CaYPt4Sn2 [P-6m2]
functional: DFT (r2SCAN)
unit cell dimension a: 4.533 Å
cell length c: 9.131 Å

MgCd4O5 [I-4], (100) surface, 11.8 Å film
functional: DFT (r2SCAN)
electron affinity χ: 5.53 eV

BiSc2Sn3 [I41/amd, no. 141], point defect Zn_Sn (next to 2 Bi, 6 Sc and 4 Sn), 1 out of 12
functional: r2SCAN+rVV10+SOC
remark: doubtful: it includes the strain energy of another functional's geometry
substitutional energy: 0.52 eV

L12 TiPt3 [Pm-3m]
functional: GAM
DOS near E_F (about ±0.4 eV): 0.917 states/eV per atom

LaCu3Ge2 [P63/mmc]
functional: DFT-PBEsol
DOS near E_F (about ±0.4 eV): 0.400 states/eV per atom

Pd2Pt5Y [Pbam, no. 55], point defect Li_Pd, 1 out of 8
functional: hybrid DFT (HSE06)
substitutional energy: -0.98 eV

Ca3Ir4Sn4(100) surface [I-43m, no. 217], 8.0 Å thick
functional: r2SCAN+SOC
electron work function: 4.37 eV

Cu2MnPt(100) surface [I4/mmm, no. 139], 5.5 Å thick
functional: DFT (r2SCAN)
magnetic moment per atom: 1.18 μ_B/atom

CoMnRhSi(110) surface [F-43m, no. 216], 6.1 Å thick
functional: DFT (r2SCAN)
DOS near E_F (about ±0.2 eV): 0.487 states/eV per atom
spin polarization near E_F: 15.59 %
largest local spin magnetic moment μ_spin: 3.948 μ_B

Mo3Nb2Si10(001) surface [Fmmm, no. 69], 11.4 Å thick
functional: HSE03
electron work function: 3.75 eV

ordered BaSe0.5Te0.5(110) surface [P4/mmm, no. 123], 16.9 Å thick
functional: hybrid DFT (HSE06)
mean nearest-neighbour distance: 3.349 Å
slab thickness between the outermost nuclei: 14.03 Å
shortest nearest-neighbor distance: 3.228 Å

ordered Ba0.5Ca0.5(100) surface [P4/nmm, no. 129], 7.0 Å thick
functional: DFT-PBEsol
DOS near E_F (about ±0.2 eV): 1.558 states/eV per atom

Ag8BaTe6 [R-3, no. 148], neutral point defect V_Ag (7-fold site), 30 atoms per supercell
functional: DFT-PBEsol
DOS near E_F (about ±0.4 eV): 0.540 states/eV per atom

BiBrS [P21/m, no. 11], 2D form, 2-layer
functional: r2SCAN+D3(BJ)
cleavage energy E_cl: 0.24 J/m²

Cu2Fe3Ni3 [Cmmm, no. 65]
functional: PET-OMat-S (machine-learned potential)
Debye characteristic temperature from elastic data: 429.0 K

Fe2Ni5Pt2, slab model of the (100) surface, about 12 Å thick, orientation given in the ordered crystal's axes, with cobalt in place of the outermost nickel
functional: DFT-PBEsol
magnetic moment per atom: 1.31 μ_B/atom